[HSE06] O vacancy that has trapped two H in amorphous Ga–Zn oxide of composition Ga:Zn = 5:1 (remark: a learned potential made the glass; not checked against measurements): site-to-site variation (standard deviation) of the reaction energy per H, vacancy (q = 0) filled from H2 gas to give the filled vacancy (q = 0), Fermi level at CBM = 0.30 eV, site-to-site variation (standard deviation) of the reaction energy per H, vacancy (q = +2) filled from H2 gas to give the filled vacancy (q = 0), Fermi level at CBM = 0.31 eV